First-principles data

According to DD-PBE0 on HSE06 geometries, Rh on Hf's site in monoclinic HfO2 [P21/c] (charge +1, spin 1, about C1 symmetry, nucleus: Rh with 6 O at 1.84 to 2.14 Å, part of the defect and with the most spin) (remark: transition-metal guests' couplings missed their lab check; the orbital term is left out, and may be large) has a ¹⁰³Rh isotropic hyperfine parameter a of 37.8 MHz and an anisotropic ¹⁰³Rh hyperfine constant b (A∥ = a + 2b) of -10.7 MHz.